1. BaSr5N3H3 in #157: HSE (remark: doubtful: it includes the strain energy of another functional's geometry) energy of mixing from Ba2NH and Sr2NH in the P-3m1 structure 2.776 meV/atom